Computed values

crystal & space group & system & method & remark & result \\
\hline
alpha-Al$_{2}$O$_{3}$ & - & defect pair of a N-on-O substitution and a F-on-O substitution & HSE & - & net spin moment (charge +3) 1 μB; net spin moment (charge +2) 0 μB; net spin moment (charge +1) 1 μB; net spin moment (charge 0) 0 μB; net spin moment (charge -2) 0 μB \\
monoclinic InGaZnO$_{4}$ & P2/m & defect pair of antisite Zn on the Ga sublattice and a Sn-on-In substitution, ordered alloy structure & HSE & - & net spin moment (charge +1) 1 μB; net spin moment (charge 0) 0 μB \\
ZnTe & - & defect pair of H at an interstitial site and H at an interstitial site & HSE & - & net spin moment (charge 0) 0 μB \\
cubic In$_{2}$O$_{3}$ & - & C-on-O substitution & HSE & C_O(+6) may not be converged & net spin moment (charge +6) 0 μB \\